DFT-r2SCAN run on Ge2 Pt1 Ti1 (Pmc21), (110) surface plane, 8.9-Å-thick slab finished: density of states within about 0.2 eV of the Fermi energy = 0.541 states/eV per atom
AM05 run on Be1 Cd2 Te3 (Cmc21) (remark: doubtful: it includes the strain energy of another functional's geometry) finished: E_form = -0.36 eV/atom
DFT-PBEsol run on Be2 S1 Se5 Zn4 (P3m1), neutral V(S), 48-atom supercell finished: calculated width of the largest electronic gap close to EF = 1.397 eV, calculated E_LUMO − E_HOMO = 1.397 eV
HSE12s run on Y5GaAl4 (P4/mmm), (110) surface, 5.0 Å film finished: workfunction = 3.12 eV
DFT-r2SCAN run on dolomite-type CaB2SnO6 finished: E_form = -2.63 eV/atom
r2SCAN+rVV10 run on Co1 Pd2 Sc4 Zn1 (R-3m), neutral V(Pd), 32-atom supercell finished: density of states within about 0.4 eV of the Fermi energy = 0.603 states/eV per atom
AM05 run on Ba1 Cd2 Rb2 S1 Se3 (Cm) (remark: doubtful: it includes the strain energy of another functional's geometry) finished: energy of mixing ΔE_mix (reference states: Rb2BaCd2Se4 and Rb2BaCd2S4, both in space group C2/m) = 6.256 meV per atom
DFT-PBEsol run on Cu2 Rh1 Sc3, (10-10) thin film, approximately 8 Å thick, {211} in cubic notation, with nickel replacing the outermost copper finished: workfunction = 3.37 eV
MS2 run on Pd5Al3 (P63/mcm), neutral Al interstitial, 32-atom cell (remark: doubtful: the average over energy may be far from the value at the Fermi level itself, and can even change the other way) finished: density of states within about 0.4 eV of the Fermi energy = 0.291 states/eV per atom
GAM run on Zr6CoSe2 (P31m), neutral Co-on-Zr antisite (14-fold site), 27-atom cell, from the pure elements (remark: doubtful: it includes the strain energy of another functional's geometry) finished: E_form = 1.23 eV
rev-vdW-DF2 run on black P (Cmce), Cl substituting for P, 1 in 24 (remark: doubtful: it relaxed to a cell whose proportions differ from the given one's by over 8%) finished: substitution energy = 1.49 eV
DFT-r2SCAN run on Sb1 Sc2 Se1 (Pnma), (100) surface plane, 6.8-Å-thick slab finished: density of states within about 0.2 eV of the Fermi energy = 0.728 states/eV per atom